| formula | symmetry | case | theory | remark | result |
|---|---|---|---|---|---|
| CsPbTlCl6 | P312 | - | GGA-PBEsol | doubtful | direction-averaged hole mass m<sub>h</sub> (harmonic mean) 7.432 m_e |
| stannic sulfide | R-3m | two-dimensional (2D) nanosheet, 1 layer | PBEsol+D3(BJ) | - | direction-averaged hole mass m<sub>h</sub> (harmonic mean) 0.448 m_e |
| Rh<sub>3</sub>Lu<sub>3</sub>Li<sub>2</sub>NaSb<sub>3</sub> | Imm2 | - | WC | doubtful | direction-averaged hole mass m<sub>h</sub> (harmonic mean) 0.234 m_e |
| MnS2O6F2 | P-3 | - | r2SCAN+D3(BJ) | doubtful | direction-averaged hole mass m<sub>h</sub> (harmonic mean) 5.959 m_e |
| ordered Hf<sub>0.75</sub>Ti<sub>0.25</sub>SSe | Pm | - | r2SCAN+rVV10 | - | direction-averaged hole mass m<sub>h</sub> (harmonic mean) 0.283 m_e |
| HfZrSiGeO8 | I-4m2 | - | GGA-PBEsol | - | direction-averaged hole mass m<sub>h</sub> (harmonic mean) 2.747 m_e; Hill-averaged shear modulus G<sub>H</sub> 96.17 GPa; Young's modulus (Voigt–Reuss–Hill average) 251.6 GPa; C<sub>11</sub> 391.6 GPa; C<sub>12</sub> 77.61 GPa; C<sub>13</sub> 146.9 GPa |
| MgBaGe | Pnma | - | r²SCAN | doubtful: the gap is so narrow that the bands may be inverted | direction-averaged hole mass m<sub>h</sub> (harmonic mean) 0.200 m_e |
| HfP2O6Cl2 | P-3m1 | - | rev-vdW-DF2 | doubtful: two programs disagree under rev-vdW-DF2 | direction-averaged hole mass m<sub>h</sub> (harmonic mean) 4.891 m_e |
| Mg2Ga2S5 | P-3m1 | - | r2SCAN+D3(BJ) | - | direction-averaged hole mass m<sub>h</sub> (harmonic mean) 0.839 m_e |
| ordered Ba<sub>0.5</sub>Sr<sub>0.375</sub>Ca<sub>0.125</sub>Te | R-3m | - | GGA-PBEsol | - | direction-averaged hole mass m<sub>h</sub> (harmonic mean) 0.357 m_e; mixing enthalpy with respect to R-3m BaSrTe<sub>2</sub> and R-3m BaCaTe<sub>2</sub> 3.578 meV per atom |
| LuCsTe<sub>2</sub> | P6<sub>3</sub>/mmc | - | mBEEF | - | direction-averaged hole mass m<sub>h</sub> (harmonic mean) 0.445 m_e |
| RhTeBr | C2/m | two-dimensional (2D) nanosheet, 1 layer | TASK | - | direction-averaged hole mass m<sub>h</sub> (harmonic mean) 5.015 m_e |